{"compound": "Ti3GeN2", "space_group": "#194", "method": "r2SCAN", "spread of the superconducting gap over the Fermi surface in r2SCAN, with any correction for spin-orbit coupling [%]": 54, "London penetration depth without defects in r2SCAN, with any correction for spin-orbit coupling [nm]": 67, "coherence length without defects in r2SCAN, with any correction for spin-orbit coupling [nm]": 108, "product of λ and the phonons' mean square energy in r2SCAN, with any correction for spin-orbit coupling [meV²]": 857, "logarithmic mean energy of the phonons that couple [meV]": 31.3}
{"compound": "B1 InAs", "method": "r2SCAN", "spread of the superconducting gap over the Fermi surface in r2SCAN, with any correction for spin-orbit coupling [%]": 55, "London penetration depth without defects in r2SCAN, with any correction for spin-orbit coupling [nm]": 42, "coherence length without defects in r2SCAN, with any correction for spin-orbit coupling [nm]": 60, "product of λ and the phonons' mean square energy in r2SCAN, with any correction for spin-orbit coupling [meV²]": 147, "logarithmic mean energy of the phonons that couple in r2SCAN, with any correction for spin-orbit coupling [meV]": 9.7, "depairing current density without defects [MA/cm²]": 94}
{"compound": "Ba4Al4Ge3Si", "space_group": "P63/mmc", "method": "r2SCAN", "spread of the superconducting gap over the Fermi surface in r2SCAN, with any correction for spin-orbit coupling [%]": 29, "London penetration depth without defects in r2SCAN, with any correction for spin-orbit coupling [nm]": 82, "coherence length without defects in r2SCAN, with any correction for spin-orbit coupling [nm]": 62, "product of λ and the phonons' mean square energy in r2SCAN, with any correction for spin-orbit coupling [meV²]": 161, "logarithmic mean energy of the phonons that couple in r2SCAN, with any correction for spin-orbit coupling [meV]": 9.8}